Calculated properties

Compound	Symmetry	Case	Method	Remark	Result
Mo(CH2CHCH2)Cp(CO)2 adsorbed on Mo(111)	-	-	detailed balance with unit sticking on RPBE//rev-vdW-DF2	the same calculation in rev-vdW-DF2 missed its lab check on binding energies; some starts fell apart, so it may be short-lived	log10 of the desorption rate constant in s⁻¹ (200 °C) 7.9; log10 of the desorption rate constant in s⁻¹ (300 °C) 10.1; log10 of the desorption rate constant in s⁻¹ (400 °C) 11.6
NH3* dissociation to NH2* and H* on the Rh(111) surface at a Cp precoverage of 1.3 nm⁻²	-	1.57 nm² of surface per periodic cell	optB88-vdW//rev-vdW-DF2	the same calculation in rev-vdW-DF2 missed its lab check on clean surfaces' barriers; the clean surface's cell may differ in width	energy of the transition state less that on the clean surface, both relative to the gas 0.09 eV
IGZO	P2/m, #10	lithium-on-zinc substitution adjacent to a nitrogen-on-oxygen substitution (LiZn–NO), row-ordered Ga/Zn, q = -1, S = 1/2, O site coordinated by 2 Ga and 2 Zn (mean distance 2.03 Å), approximately Cs symmetry	r²SCAN on HSE06 geometries	-	net spin on all the Ga atoms -0.02 electrons; net spin on all the In atoms 0.00 electrons; net spin on all the Li atoms 0.01 electrons; net spin on all the N atoms 0.86 electrons; net spin on all the O atoms 0.14 electrons; net spin on all the Zn atoms 0.01 electrons
3C-SiC	F-43m	interstitial N, 3C polytype, charge +2, spin 1/2, about C2v symmetry, nucleus: Si with 4 C at 1.86 to 1.89 Å, 4.38 Å from the atom with the most spin, mean of 4 alike	DD-PBE0 on HSE06 geometries	-	net spin on the atom (in its Voronoi cell) 0.005 electrons
H2O adsorbed on Al/Ni-terminated NiAl(110)	-	-	r²SCAN+rVV10//rev-vdW-DF2	the same calculation in rev-vdW-DF2 missed its lab check	adsorption energy (negative if bound) -0.64 eV
unmodified GaN (10-10) surface	-	ordered monolayer of the thiol C18H38S (R-SH → RS* + H*, R = octadecyl, H* on a surface anion), grafting density 3.04 molecules/nm², 1 per simulation cell	rev-vdW-DF2	this kind of calculation missed its lab check	monolayer thickness (from the uncoated surface's top atom to the molecules', not counting H) 14.1 Å
amorphous phase of In-Ga-Zn-O with 3:1:2 cation stoichiometry	-	O atom (bonded to 4 In at 2.06 to 2.36 Å), non-defective cell, melt-quench realization 6	r²SCAN with semicore states	such values missed their lab check; a learned potential made the glass	quadrupole coupling C_Q of ¹⁷O 2.06 MHz
gas-phase dissociative ionization e⁻ + GeF4(NCMe) → GeF3(NCMe) + F⁺ + 2 e⁻	-	NCMe: acetonitrile	B2GP-PLYP-D3(BJ)//ωB97X-D3(BJ)	not checked against measurements	thermochemical threshold energy at 0 K 22.64 eV